First-principles data

Task: estimate the HSE12s result for CrZrCN (#160) (remark: not the ground state).
Answer: net magnetic moment μ 0.7 μ_B/atom

Q: What does TASK give for the (110) surface of Mn2CoZn (F-43m) (8.0 Å film)?
A: The net magnetic moment μ is 2.3 μ_B/atom.

Task: estimate the DFT-r2SCAN result for a (100) film of VGeSb (about 7 Å thick (on the ordered crystal's own axes)).
Answer: net magnetic moment μ 0.3 μ_B/atom

Task: estimate the WC result for the (100) surface of CoNiInSb (P21) (4.9 Å film).
Answer: net magnetic moment μ 0.4 μ_B/atom

Task: estimate the vdW-DF2 result for RuPd7Pt (Imm2) (remark: doubtful).
Answer: net magnetic moment μ 0.5 μ_B/atom

Q: What does DFT (LDA) give for intermetallic MnCoNi2 (#139)?
A: The net magnetic moment μ is 1.1 μ_B/atom.

Q: What does DFT-PBEsol give for intermetallic NiCu5 (10-10) (#164) (slab thickness = 8.7 Å)?
A: The net magnetic moment μ is 0.0 μ_B/atom.

Q: What does DFT-HSE06 give for intermetallic Pt4Ni3Sn (100) (#139) (slab thickness = 7.8 Å) (remark: doubtful: the cells may be in different spin or electronic states, so their differences needn't come from the stated change)?
A: The net magnetic moment μ is 0.5 μ_B/atom.

Q: What does HSE06+D3(BJ) give for a two-dimensional (2D) nanosheet of NaOsOCl4 (#12) (1-layer-thick film) (remark: doubtful)?
A: The net magnetic moment μ is 0.2 μ_B/atom.

Q: What does HISS give for the potassium iridium fluoride KIrF6 (#166)?
A: The net magnetic moment μ is 0.2 μ_B/atom.

Task: estimate the vdW-DF-cx result for the (100) face of cobalt germanide CoGe (#62) (slab thickness = 13.4 Å).
Answer: net magnetic moment μ 0.3 μ_B/atom

Q: What does HISS give for BaFeTeO6 (#149) (remark: doubtful: the run may have ended in a false, metastable or unconverged electronic or spin state)?
A: The net magnetic moment μ is 0.2 μ_B/atom.

Q: What does DFT (LDA) give for the (110) surface of RuCoNi (I4mm) (10.8 Å film) (remark: doubtful)?
A: The net magnetic moment μ is 0.6 μ_B/atom.

Q: What does DFT-r2SCAN give for intermetallic TiFe2Al5 (#139)?
A: The net magnetic moment μ is 0.6 μ_B/atom.

Task: estimate the DFT-HSE06 result for MoGaO3 (C2/c) (remark: not the ground state).
Answer: net magnetic moment μ 0.6 μ_B/atom

Task: estimate the DFT (LDA) result for the (001) face of sodium lithium iridium oxide Na2Li2IrO4 (#12) (slab thickness = 6.0 Å).
Answer: net magnetic moment μ 0.0 μ_B/atom